DFT results

## Ni5Ge, (100)-cut slab, approximately 11 Å thick
DFT-PBEsol results
a: 3.549 Å
length of lattice vector b: 4.937 Å
mean nearest-neighbour distance: 2.402 Å
z_max − z_min of the atomic positions: 9.613 Å

## ordered WGe0.2Si1.8 [I4mm], niobium incorporated on the tungsten sublattice (site 1 of 5), with 10% niobium
DFT (r2SCAN) results
a: 3.227 Å
lattice parameter c: 39.42 Å
average distance from the dopant site to its 10 nearest neighbors: 2.637 Å
change in average atomic volume: 0.750 %

## AgAlTe2 [I-42d]
DFT (r2SCAN) results
a: 6.403 Å
lattice parameter c: 12.01 Å
experiment: a = 6.309, c = 11.85 Å (chalcopyrite, 298 K)

## GeSi2C3 [Cm]
DFT (r2SCAN) results
a: 10.47 Å
length of lattice vector b: 3.137 Å
lattice parameter c: 4.576 Å

## wurtzite GaP, tantalum incorporated on the gallium sublattice, on 1 of 18 sublattice sites
DFT (r2SCAN) results
a: 3.856 Å
lattice parameter c: 6.354 Å
average distance from the dopant site to its 4 nearest neighbors: 2.430 Å
change in average atomic volume: 1.095 %

## MgSc5Pt4 [P4/mmm]
DFT (r2SCAN) results
a: 3.337 Å
lattice parameter c: 16.82 Å

## BaTiV2O8 [C2/m]
DFT (r2SCAN) results
a: 8.750 Å
length of lattice vector b: 5.576 Å
lattice parameter c: 7.577 Å

## RuPb3O6 [Cmc21]
rVV10 results
a: 9.531 Å
length of lattice vector b: 12.56 Å
lattice parameter c: 6.134 Å